First-principles data

According to rev-vdW-DF2, Sc2Bi3Sb3S12 (R3) (remark: doubtful: it includes the strain energy of another functional's geometry) has a ΔE_mix vs. R3̄ ScBi₃S₆ and R3̄ ScSb₃S₆ of 1.512 meV/atom.